r2SCAN meta-GGA gives Ga3 Rh4 Sn1 Sr2 (P-4m2) a DOS at EF with SOC of 0.50 per eV per atom.